DFT results

- inverse spinel MgFe2O4 in Imma: revPBE (remark: the same as without the splitting, since it is a metal in revPBE) top Γ-point phonon frequency ν_max with the long-range dipole-dipole (LO-TO) correction 592 cm⁻¹
- PbF2 in Fm-3m: PBE top Γ-point phonon frequency ν_max with the long-range dipole-dipole (LO-TO) correction 309 cm⁻¹, longitudinal optical phonon frequency at the Γ point 309 cm⁻¹; vs lab value: zone-centre LO phonon 337 cm⁻¹ (β)